According to AM05+U, WNbO4 (I41md, tetragonal) has a density of states within about 0.4 eV of the Fermi level of 0.336 states/eV per atom. At the DFT-LDA level, cubic Heusler Mn3Ga shows a magnetic moment of 0.03 μB per atom. Experiment gives Mn3Ga (cubic D0_3, Fm-3m) a saturation moment per atom of 0.133 μB (film, 300 K, on V-buffered MgO, possible atomic disorder). According to PET-MAD-S 1.6 (machine-learned potential), TiMo4 (I4/m, tetragonal) has a volume of 15.8 Å³ per atom. According to r2SCAN+rVV10, LiLa2FeO6 (R-3, rhombohedral) (remark: not the ground state) has a computed band gap of 1.20 eV. At the r2SCAN meta-GGA level, Cd6SnSiNF (F-43m, cubic) shows a formation energy of 0.14 eV per atom. According to r2SCAN meta-GGA, Hf2CN (C2/m) (at 3 GPa) has a density of states within about 0.2 eV of the Fermi level of 0.210 states/eV per atom. According to DFT-LDA, CaCu4P2 (Cmmm, orthorhombic) has a density of states within about 0.2 eV of the Fermi level of 0.285 states/eV per atom. At the DFT-LDA level, AuSi4Sb2 (C2/m, monoclinic) ((001) biaxial strain, ε = +2%) shows a volume of 21.2 Å³ per atom. At the r2SCAN meta-GGA level, Y3NiLiCuAl3 (P-62c, hexagonal) shows a computed band gap of 0.00 eV. At the HISS level, MoAu5 (P2/m) shows a computed band gap of 0.00 eV. At the rVV10+SOC level, neptunyl fluoride (R-3m, rhombohedral) (+1% uniaxial strain parallel to [11-20]) shows a magnetic moment of 0.15 μB per atom. At the PBE+U level, Mg2CdCo2O5 (P1, triclinic) shows a computed gap between filled and empty bands at the mesh's k-points, which can be wider than the band gap (0 if under 0.1 eV) of 1.75 eV.